Simulation summary

| compound | space group | system | functional | unit cell dimension a [angstrom] | c-axis lattice parameter [angstrom] | ρ_calc [g/cm^3] | mean nearest-neighbour distance [angstrom] | shortest Si nearest-neighbour distance [angstrom] | longest Si–neighbour distance in the first coordination sphere [angstrom] |
|---|---|---|---|---|---|---|---|---|---|
| rhombohedral C5 Ge1 Si4 | R3m | at 1.5 gigapascals | rev-vdW-DF2 | 2.933 | 46.58 | 3.518 | 1.781 | 1.812 | 2.389 |